First-principles data

LDA predicts that a bilayer of WSSe (S-W-Se from the bottom) on MoSSe (S-Mo-Se from the bottom) in AbA BcB stacking (anion positions in capital letters, lowest plane first, strained to remove the lattice mismatch) (remark: not checked against measurements) has a VBM relative to the vacuum level above of -4.712 eV and a CBM vs. vacuum (top surface) of -3.617 eV.
ωB97M-V with measured sublimation enthalpies and rev-vdW-DF2's formation energy of the solid predicts that the reaction NbBr5(g) + Si2Cl6(g) + 11/2 H2(g) → NbSi2(s) + 5 HBr(g) + 6 HCl(g) (remark: this method missed its lab check) has an enthalpy change of the reaction at 298 K of 4.85 eV.